Simulation summary

According to HSE06+D3, Ag<sub>2</sub>Al<sub>2</sub>Se<sub>3</sub>S [No. 5] has a net magnetic moment of 0.0 μB per atom.
According to r2SCAN, CsCl-type FeCo has a net magnetic moment of 2.4 μB per atom. When it is measured, the saturation moment per atom is 2.5 μB (0 K).
At the r2SCAN level, K<sub>6</sub>OI<sub>4</sub> [No. 167] shows a net magnetic moment of 0.0 μB per atom.
According to r2SCAN, In<sub>2</sub>V<sub>2</sub>O<sub>7</sub> [No. 227] (remark: the magnetic order is undecided) has a net magnetic moment of 0.2 μB per atom.
According to r²SCAN+rVV10, UCo<sub>3</sub>Si<sub>2</sub> [No. 12] (remark: the magnetic order is undecided) has a net magnetic moment of 0.2 μB per atom.
At the PBEsol level, Ta2BS [P63/mmc] shows a net magnetic moment of 0.0 μB per atom.
At the r²SCAN+rVV10 level, MgBeSn<sub>2</sub>As<sub>4</sub> [No. 82] shows a net magnetic moment of 0.0 μB per atom.
At the r2SCAN level, siliceous ferrierite (SiO<sub>2</sub>) [No. 71] shows a net magnetic moment of 0.0 μB per atom.
At the r2SCAN level, BaSr<sub>11</sub>Lu<sub>24</sub>O<sub>48</sub> [No. 44] shows a net magnetic moment of 0.0 μB per atom.
According to r2SCAN, SrAg<sub>8</sub>In<sub>4</sub> [No. 139] has a net magnetic moment of 0.0 μB per atom.
At the r²SCANh level, Mg<sub>32</sub>Si<sub>15</sub>As [No. 229] shows a net magnetic moment of 0.0 μB per atom.
According to r²SCAN+rVV10, antifluorite Be<sub>2</sub>C has a net magnetic moment of 0.0 μB per atom.